{"formula": "TiTa2AlC2", "sg": "P63/mmc", "case": "neutral carbon vacancy (V_C), 48-atom supercell, referenced to the pure elements", "xc": "r2SCAN+SOC", "E_form [eV]": 2.1}
{"formula": "Hg2Zn3S3Se2", "sg": "R3m", "case": "neutral zinc vacancy (V_Zn) (site 1 of 3), 40-atom supercell, referenced to the pure elements", "xc": "GGA-PBEsol", "remark": "doubtful", "E_form [eV]": 2.2}
{"formula": "Ta3VN4", "sg": "P-6m2", "case": "neutral vanadium vacancy (Vac_V), 32-atom supercell, referenced to the pure elements", "xc": "MS-B86bl", "remark": "doubtful", "E_form [eV]": 4.0}
{"formula": "In9GaSn2", "sg": "P4/mmm", "case": "neutral antisite indium on the tin sublattice (In_Sn), 24-atom supercell, referenced to the pure elements", "xc": "r²SCAN", "E_form [eV]": -0.2}
{"formula": "Sc4AgAl3", "sg": "Pmmm", "case": "neutral antisite aluminum on the scandium sublattice (Al_Sc) (next to 8 Al), 32-atom supercell, referenced to the pure elements", "xc": "r2SCAN+SOC", "remark": "doubtful: it includes the strain energy of another functional's geometry", "E_form [eV]": 0.9}
{"formula": "Hf2ZrTaS8", "sg": "P2/m", "case": "neutral sulfur vacancy (V_S) (site 3 of 4), 24-atom supercell, referenced to the pure elements", "xc": "r2SCAN+D3(BJ)", "E_form [eV]": 4.6}
{"formula": "NbRh7", "sg": "Fm-3m", "case": "neutral antisite niobium on the rhodium sublattice (Nb_Rh) (next to 12 Rh), supercell of 32 atoms, under niobium-rich conditions", "xc": "PET-OMat-S (machine-learned potential)", "E_form [eV]": -2.0}
{"formula": "SnSi3C", "sg": "C2/m", "case": "neutral silicon vacancy (V_Si) (next to 1 C), 30-atom supercell, referenced to the pure elements", "xc": "HSE", "remark": "doubtful: it includes the strain energy of another functional's geometry", "E_form [eV]": -1.5}
{"formula": "LaScNiP2", "sg": "P63mc", "case": "neutral Ni vacancy, 30-atom cell, from the pure elements", "xc": "GGA-PBEsol", "E_form [eV]": 1.4}
{"formula": "BaCa2LaAg4", "sg": "R-3m", "case": "neutral antisite calcium on the lanthanum sublattice (Ca_La), 32-atom supercell, referenced to the pure elements", "xc": "MACE-MPA-0 (machine-learned potential)", "E_form [eV]": 0.1}
{"formula": "Si5C7", "sg": "Pmm2", "case": "neutral antisite silicon on the carbon sublattice (Si_C) (site 6 of 7), supercell of 48 atoms, under silicon-rich conditions", "xc": "DFT-LDA", "remark": "doubtful: it includes the strain energy of another functional's geometry", "E_form [eV]": 1.1}
{"formula": "SrAl2Te4", "sg": "Cccm", "case": "neutral tellurium vacancy (V_Te) (site 2 of 2), 28-atom supercell, referenced to the pure elements", "xc": "HSE", "remark": "doubtful: it includes the strain energy of another functional's geometry", "E_form [eV]": 2.9}
{"formula": "La5Pb3Se", "sg": "P63/mcm", "case": "neutral selenium self-interstitial (Se_i), 36-atom supercell, referenced to the pure elements", "xc": "r²SCAN", "E_form [eV]": -1.6}
{"formula": "HNiOF", "sg": "R3m", "case": "neutral hydrogen vacancy (V_H), 28-atom supercell, referenced to the pure elements", "xc": "GGA-PBEsol", "E_form [eV]": 2.0}
{"formula": "TaMo2CrN2", "sg": "P4mm", "case": "neutral nitrogen vacancy (V_N) (next to 4 Cr, 1 Mo and 1 Ta), 24-atom supercell, referenced to the pure elements", "xc": "r2SCAN+rVV10", "remark": "doubtful", "E_form [eV]": 2.7}
{"formula": "Ca2CuN2", "sg": "I4/mmm", "case": "neutral calcium vacancy (V_Ca), 25-atom supercell, referenced to the pure elements", "xc": "r²SCAN", "E_form [eV]": 5.9}
{"formula": "Zr3NbCu2", "sg": "P4/mmm", "case": "neutral Nb vacancy, 24-atom cell, from the pure elements", "xc": "SOGGA11", "remark": "doubtful: it includes the strain energy of another functional's geometry", "E_form [eV]": 0.7}
{"formula": "AuCu2Zn", "sg": "P4/mmm", "case": "neutral copper vacancy (V_Cu), 32-atom supercell, referenced to the pure elements", "xc": "GGA-PBEsol", "E_form [eV]": 0.7}
{"formula": "Ta4CoP", "sg": "I422", "case": "neutral antisite cobalt on the phosphorus sublattice (Co_P), 24-atom supercell, referenced to the pure elements", "xc": "r²SCAN", "E_form [eV]": 2.5}
{"formula": "Pd2AuSi4", "sg": "R-3m", "case": "neutral antisite palladium on the silicon sublattice (Pd_Si) (6-fold site), 28-atom supercell, referenced to the pure elements", "xc": "AM05", "remark": "doubtful: it includes the strain energy of another functional's geometry", "E_form [eV]": 0.1}
{"formula": "Mg2Zn5O7", "sg": "Cm", "case": "neutral oxygen vacancy (V_O) (site 5 of 7), 28-atom supercell, referenced to the pure elements", "xc": "r²SCAN", "E_form [eV]": 4.2}
{"formula": "In8P4As3Sb", "sg": "Cm", "case": "neutral indium vacancy (V_In) (site 6 of 8), 32-atom supercell, referenced to the pure elements", "xc": "HSE", "remark": "doubtful: it includes the strain energy of another functional's geometry", "E_form [eV]": 4.5}
{"formula": "ScMn4Al8", "sg": "I4/mmm", "case": "neutral manganese vacancy (V_Mn), 26-atom supercell, referenced to the pure elements", "xc": "SevenNet-0 (machine-learned potential)", "E_form [eV]": 0.9}
{"formula": "V2OF4", "sg": "P-1", "case": "neutral oxygen self-interstitial (O_i), 28-atom supercell, referenced to the pure elements", "xc": "DFT-LDA", "remark": "doubtful: it includes the strain energy of another functional's geometry", "E_form [eV]": -1.3}